DFT results

compound	space group	theory	electronic DOS in a window of about ±0.4 eV centered on the Fermi energy [states/eV per atom]
Lu<sub>2</sub>CoAl<sub>8</sub>	Cmmm	DFT-PBEsol	0.308